crystal & system & functional & remark & N_s↑ − N_s↓ in the atom's PAW sphere [electrons] & p-electron spin moment of the atom within its PAW sphere [electrons] & atomic d spin population ρ_d within the PAW radius [electrons] \\
\hline
am-InGaZnO₄ & Ga atom (neighbours O at 1.83, 1.86, 1.87 and 2.16 Å; nearest metal Zn at 2.70 Å; 1.83 Å from the defect) at an O vacancy (charge +1; the missing O was bonded to 1 Ga and 2 Zn; nearest metals Zn at 1.8 Å, Ga at 1.8 Å, Zn at 2.3 Å, Zn at 2.6 Å and Zn at 3.2 Å) & HSE06 on r2SCAN geometries & a learned potential made the glass; it may ionize in a larger cell; this form is never the stable one in HSE06 & 0.042 & 0.052 & 0.013 \\